Computed values

The reaction C8H11O3Si* + H2O → C8H12O3Si + OH* at a full inhibitor layer of trimethoxy(phenyl)silane (bound by SiPh(OMe)3 + H* → SiC8H11O2* + CH4O; 2.5 per nm²) on a-HfO2 with an OH site density of 6.7 sites/nm² (supercell area 1.19 nm², p_gas = 10 Pa) was studied in transition-state theory on r2SCAN+rVV10 (remark: this method missed its lab check on layers' densities and losses; a higher saddle may lie on the way; an unconfirmed saddle; one patch of a glass that a learned potential made; the loss may only thin the layer; with estimated vibrations), where its log10(r_net / s⁻¹) per site at 150 °C, competing reactions neglected equals -3.2, its log10(r_net / s⁻¹) per site at 250 °C, competing reactions neglected equals -2.4, its log10(r_net / s⁻¹) per site at 350 °C, competing reactions neglected equals -1.9 and its log10(r_net / s⁻¹) per site at 450 °C, competing reactions neglected equals -1.4.